DFT results

## Sn$_{2}$GeSi$_{3}$N$_{8}$ (#6), under biaxial strain of -1% in the (001) plane
GGA-PBEsol results
electron effective mass: 0.34 m₀

## Li$_{4}$TeSeO$_{8}$ (#38), +3% biaxial strain in (001), no Poisson relaxation
SCAN results
electron effective mass: 0.73 m₀

## ordered Cd$_{0.25}$Zn$_{0.75}$S (#156), +2.4% [1-100] uniaxial strain
r²SCAN results
electron effective mass: 0.19 m₀

## BiGe$_{2}$SbTe$_{5}$ (#156)
r2SCAN+rVV10 results
electron effective mass: 0.10 m₀

## GaAl$_{6}$N$_{7}$ (#160), at a pressure of 20 GPa
r²SCAN results
electron effective mass: 0.38 m₀

## aluminum niobate (#13)
GGA-PBEsol results
electron effective mass: 1.32 m₀

## Ge$_{2}$N$_{2}$O (#36), +1% biaxial strain in (001), no Poisson relaxation
GGA-PBE results
electron effective mass: 0.31 m₀

## Hf3TiO8 (P-4m2), at 12 GPa
GGA-PBE results
electron effective mass: 1.27 m₀

## LiNbO3-type zinc metatitanate (#161), +0.5% [1-100] uniaxial strain
GGA-PBE results
remark: doubtful
electron effective mass: 2.07 m₀

## AlGaAsP (#25), under biaxial strain of -1.2% in the (010) plane
r²SCAN results
electron effective mass: 0.36 m₀

## PbZnSSe (#156), -0.75% [1-100] uniaxial strain
PBE+D3(BJ) results
remark: doubtful: the gap is so narrow that the bands may be inverted
electron effective mass: 0.11 m₀

## Y$_{6}$ScInN$_{8}$ (#10), under biaxial strain of -0.5% in the (001) plane
GGA-PBE results
electron effective mass: 0.24 m₀

## magnesium orthotitanate (#227), fixed Mg$_{2}$SiO$_{4}$ cell
GGA-PBE results
electron effective mass: 2.15 m₀

## Ge3Sc2Se3Te3 (C2/m), +1.6% uniaxial strain along [001], other dimensions held
GGA-PBE results
electron effective mass: 0.63 m₀

## 2H-tungsten disulfide
optB88-vdW results
electron effective mass: 0.58 m₀

## In$_{5}$AlP$_{6}$ (#8), -2% [001] uniaxial strain
GGA-PBEsol results
electron effective mass: 0.08 m₀